[DD-PBE0 on HSE06 geometries] hexagonal GaN, vacancy-magnesium pair (V_{Ga}–Mg_{Ga}), charge -1, spin 3/2, about C1 symmetry, nucleus: Ga with 4 N at 1.89 to 1.97 Å, 1.89 Å from the atom with the most spin: ⁶⁹Ga quadrupolar coupling constant CQ = 14.5 MHz, Voronoi spin population of the atom = -0.003 electrons